DFT results

Compound  Space group  Case  Functional  Outward displacement of the outermost Cu atoms relative to the slab centre [angstrom]
copper gallium aluminum selenide CuGaAl₄Se₈  P-42m  (001) facet, half a plane of Cu termination above 2 Se  DFT-r2SCAN  -1.22